First-principles data

Formula	Symmetry	System	Functional	Remark	Result
Ca4Hf4O11	Pm	La substituting for Hf (6-fold site), 1 in 8	GGA-PBEsol	-	net spin moment of the cell 1 μB; largest spin moment on one atom 0.035 μB
monoclinic Mg5YAg6	P2/m	-	r2SCAN meta-GGA	-	shortest distance between two atoms 2.798 Å
monoclinic TiSn4S8Se2	C2/m	two-dimensional crystal, 1L	DFT-LDA	-	electron affinity 6.10 eV
trigonal Ba3Zr2TiO9	P-3m1	neutral O-site vacancy (next to 2 Zr), relative to the pure elements, supercell of 30 atoms	GGA-PBEsol	doubtful	defect formation energy 6.30 eV